Simulation summary

We ran r2SCAN meta-GGA on the nitrogen interstitial in cubic ordered Mg0.25Zn0.75Se (P-43m) (an ordered alloy) and found that its d_min(N–Se), q = +1 is 1.75 Å, its d_min(N–Se), q = 0 is 1.84 Å and its d_min(N–Zn), q = -1 is 1.93 Å.